Calculated properties

With HSE06 ΔSCF on r2SCAN geometries, we obtain for an In atom (neighbours O at 2.05, 2.05, 2.13, 2.13 and 2.48 Å; nearest metal Zn at 3.21 Å; 3.12 Å from the defect) at interstitial H (charge +1; as a hydroxyl; nearest metals Zn at 2.3 Å, Zn at 2.4 Å, In at 2.7 Å, Zn at 2.9 Å and In at 2.9 Å) in amorphous In-Zn oxide (In:Zn = 2:1) (remark: not checked against measurements; a learned potential made the glass; without the cell's charged background, about 0.2 eV higher per unit of positive charge) an In 3d binding energy relative to the average for indium in the defect-free film of 0.09 eV.